Calculated properties

[r2SCAN+D4] AlGa₂Te₃ (space group C2/m, monoclinic): BTE-calculated LTC along the a axis at room temperature using r2SCAN = 1.95 W/(m K), κph(300 K) parallel to b from the Peierls–Boltzmann equation at the r²SCAN level = 11.38 W/(m K), κL,c(300 K) from DFT (r2SCAN) + phonon BTE = 2.64 W/(m K), r2SCAN BTE 4ph share of heat-carrying phonon scattering at room temperature = 8.0 %, thermal-conductivity-weighted median phonon mean free path at room temperature from r2SCAN BTE calculations = 66.6 nm, isotope-pure κph at room temperature, averaged over directions (BTE, r2SCAN) = 5.88 W/(m K)
[r2SCAN+rVV10] ScNdBr₃ (space group C2/m, monoclinic): BTE-calculated LTC along the a axis at room temperature using r2SCAN = 0.87 W/(m K), κph(300 K) parallel to b from the Peierls–Boltzmann equation at the r²SCAN level = 5.12 W/(m K), κL,c(300 K) from DFT (r2SCAN) + phonon BTE = 1.60 W/(m K), thermal-conductivity-weighted median phonon mean free path at room temperature from r2SCAN BTE calculations = 24.2 nm, isotope-pure κph at room temperature, averaged over directions (BTE, r2SCAN) = 2.87 W/(m K), r2SCAN BTE 4ph share of heat-carrying phonon scattering at room temperature = 6.1 %
[r2SCAN+rVV10] BiIn₂P (space group I4̄2d, tetragonal) (remark: without scattering by electrons): BTE-calculated LTC along the a axis at room temperature using r2SCAN = 5.75 W/(m K), κph(300 K) parallel to b from the Peierls–Boltzmann equation at the r²SCAN level = 5.75 W/(m K), κL,c(300 K) from DFT (r2SCAN) + phonon BTE = 4.88 W/(m K), isotope-pure κph at room temperature, averaged over directions (BTE, r2SCAN) = 5.47 W/(m K), max. principal κL (300 K, BTE, r2SCAN) = 5.75 W/(m K)
[r2SCAN] Zn2GeSiN4 (space group Pmn21): BTE-calculated LTC along the a axis at room temperature using r2SCAN = 61.60 W/(m K), κph(300 K) parallel to b from the Peierls–Boltzmann equation at the r²SCAN level = 50.30 W/(m K), κL,c(300 K) from DFT (r2SCAN) + phonon BTE = 63.62 W/(m K), thermal-conductivity-weighted median phonon mean free path at room temperature from r2SCAN BTE calculations = 536.6 nm, isotope-pure κph at room temperature, averaged over directions (BTE, r2SCAN) = 63.27 W/(m K), r2SCAN BTE 4ph share of heat-carrying phonon scattering at room temperature = 3.3 %
[r2SCAN] PtHf₃N (space group Cmcm, orthorhombic) (remark: without scattering by electrons; metallic, and in good metals electrons carry most of the heat; the lattice part leaves out scattering by electrons, so may be too high): BTE-calculated LTC along the a axis at room temperature using r2SCAN = 7.00 W/(m K), κph(300 K) parallel to b from the Peierls–Boltzmann equation at the r²SCAN level = 4.16 W/(m K), κL,c(300 K) from DFT (r2SCAN) + phonon BTE = 6.44 W/(m K), isotope-pure κph at room temperature, averaged over directions (BTE, r2SCAN) = 5.93 W/(m K), max. principal κL (300 K, BTE, r2SCAN) = 7.00 W/(m K)
[r2SCAN] LiScO2 (space group I41/amd): BTE-calculated LTC along the a axis at room temperature using r2SCAN = 5.91 W/(m K), κph(300 K) parallel to b from the Peierls–Boltzmann equation at the r²SCAN level = 5.91 W/(m K), κL,c(300 K) from DFT (r2SCAN) + phonon BTE = 5.65 W/(m K), thermal-conductivity-weighted median phonon mean free path at room temperature from r2SCAN BTE calculations = 38.4 nm, isotope-pure κph at room temperature, averaged over directions (BTE, r2SCAN) = 5.85 W/(m K), r2SCAN BTE 4ph share of heat-carrying phonon scattering at room temperature = 28.8 %
[r2SCAN] In2MoO6 (space group P42/mnm): BTE-calculated LTC along the a axis at room temperature using r2SCAN = 8.04 W/(m K), κph(300 K) parallel to b from the Peierls–Boltzmann equation at the r²SCAN level = 8.04 W/(m K), κL,c(300 K) from DFT (r2SCAN) + phonon BTE = 7.61 W/(m K), thermal-conductivity-weighted median phonon mean free path at room temperature from r2SCAN BTE calculations = 21.1 nm, isotope-pure κph at room temperature, averaged over directions (BTE, r2SCAN) = 7.95 W/(m K), r2SCAN BTE 4ph share of heat-carrying phonon scattering at room temperature = 7.5 %
[r2SCAN] LaPN₂ (space group C2/c, monoclinic): BTE-calculated LTC along the a axis at room temperature using r2SCAN = 5.23 W/(m K), κph(300 K) parallel to b from the Peierls–Boltzmann equation at the r²SCAN level = 4.20 W/(m K), κL,c(300 K) from DFT (r2SCAN) + phonon BTE = 5.94 W/(m K), thermal-conductivity-weighted median phonon mean free path at room temperature from r2SCAN BTE calculations = 26.5 nm, isotope-pure κph at room temperature, averaged over directions (BTE, r2SCAN) = 4.85 W/(m K), r2SCAN BTE 4ph share of heat-carrying phonon scattering at room temperature = 21.5 %
[r2SCAN] TlCsO₂ (space group P6₃/mmc, hexagonal): BTE-calculated LTC along the a axis at room temperature using r2SCAN = 3.49 W/(m K), κph(300 K) parallel to b from the Peierls–Boltzmann equation at the r²SCAN level = 3.49 W/(m K), κL,c(300 K) from DFT (r2SCAN) + phonon BTE = 2.20 W/(m K), thermal-conductivity-weighted median phonon mean free path at room temperature from r2SCAN BTE calculations = 7.6 nm, isotope-pure κph at room temperature, averaged over directions (BTE, r2SCAN) = 3.06 W/(m K), r2SCAN BTE 4ph share of heat-carrying phonon scattering at room temperature = 7.9 %
[r2SCAN+rVV10] Ga₃CuAs₂Te₂ (space group P4̄m2, tetragonal): BTE-calculated LTC along the a axis at room temperature using r2SCAN = 15.66 W/(m K), κph(300 K) parallel to b from the Peierls–Boltzmann equation at the r²SCAN level = 15.66 W/(m K), κL,c(300 K) from DFT (r2SCAN) + phonon BTE = 9.88 W/(m K), thermal-conductivity-weighted median phonon mean free path at room temperature from r2SCAN BTE calculations = 95.5 nm, isotope-pure κph at room temperature, averaged over directions (BTE, r2SCAN) = 14.10 W/(m K), r2SCAN BTE 4ph share of heat-carrying phonon scattering at room temperature = 12.3 %
[r2SCAN] MgZn2N2 (space group P-3m1): BTE-calculated LTC along the a axis at room temperature using r2SCAN = 3.60 W/(m K), κph(300 K) parallel to b from the Peierls–Boltzmann equation at the r²SCAN level = 3.60 W/(m K), κL,c(300 K) from DFT (r2SCAN) + phonon BTE = 3.77 W/(m K), thermal-conductivity-weighted median phonon mean free path at room temperature from r2SCAN BTE calculations = 6.1 nm, isotope-pure κph at room temperature, averaged over directions (BTE, r2SCAN) = 3.68 W/(m K), r2SCAN BTE 4ph share of heat-carrying phonon scattering at room temperature = 23.4 %
[r2SCAN+rVV10] AlInCu₂Se₂S₂ (space group P1, triclinic): BTE-calculated LTC along the a axis at room temperature using r2SCAN = 5.33 W/(m K), κph(300 K) parallel to b from the Peierls–Boltzmann equation at the r²SCAN level = 5.32 W/(m K), κL,c(300 K) from DFT (r2SCAN) + phonon BTE = 5.54 W/(m K), thermal-conductivity-weighted median phonon mean free path at room temperature from r2SCAN BTE calculations = 158.5 nm, isotope-pure κph at room temperature, averaged over directions (BTE, r2SCAN) = 5.41 W/(m K), r2SCAN BTE 4ph share of heat-carrying phonon scattering at room temperature = 13.0 %
[r2SCAN] α-Zn₃P₂O₈: BTE-calculated LTC along the a axis at room temperature using r2SCAN = 2.52 W/(m K), κph(300 K) parallel to b from the Peierls–Boltzmann equation at the r²SCAN level = 2.49 W/(m K), κL,c(300 K) from DFT (r2SCAN) + phonon BTE = 1.81 W/(m K), thermal-conductivity-weighted median phonon mean free path at room temperature from r2SCAN BTE calculations = 18.5 nm, isotope-pure κph at room temperature, averaged over directions (BTE, r2SCAN) = 2.23 W/(m K), r2SCAN BTE 4ph share of heat-carrying phonon scattering at room temperature = 25.9 %
[r2SCAN+rVV10] AlTe (space group P6₃/mmc, hexagonal): BTE-calculated LTC along the a axis at room temperature using r2SCAN = 24.28 W/(m K), κph(300 K) parallel to b from the Peierls–Boltzmann equation at the r²SCAN level = 24.28 W/(m K), κL,c(300 K) from DFT (r2SCAN) + phonon BTE = 1.77 W/(m K), thermal-conductivity-weighted median phonon mean free path at room temperature from r2SCAN BTE calculations = 101.8 nm, isotope-pure κph at room temperature, averaged over directions (BTE, r2SCAN) = 18.94 W/(m K), r2SCAN BTE 4ph share of heat-carrying phonon scattering at room temperature = 15.2 %
[r2SCAN] InNaS₂ (space group R3̄m, rhombohedral): BTE-calculated LTC along the a axis at room temperature using r2SCAN = 3.36 W/(m K), κph(300 K) parallel to b from the Peierls–Boltzmann equation at the r²SCAN level = 3.36 W/(m K), κL,c(300 K) from DFT (r2SCAN) + phonon BTE = 1.89 W/(m K), thermal-conductivity-weighted median phonon mean free path at room temperature from r2SCAN BTE calculations = 11.9 nm, isotope-pure κph at room temperature, averaged over directions (BTE, r2SCAN) = 2.87 W/(m K), four-phonon contribution to the total scattering rate of heat-carrying phonons at room temperature (r2SCAN) = 9.5 %
[r2SCAN] Pb₃GeO₅ (space group P2₁, monoclinic): BTE-calculated LTC along the a axis at room temperature using r2SCAN = 0.82 W/(m K), κph(300 K) parallel to b from the Peierls–Boltzmann equation at the r²SCAN level = 0.81 W/(m K), κL,c(300 K) from DFT (r2SCAN) + phonon BTE = 0.99 W/(m K), thermal-conductivity-weighted median phonon mean free path at room temperature from r2SCAN BTE calculations = 11.3 nm, isotope-pure κph at room temperature, averaged over directions (BTE, r2SCAN) = 0.88 W/(m K), r2SCAN BTE 4ph share of heat-carrying phonon scattering at room temperature = 19.0 %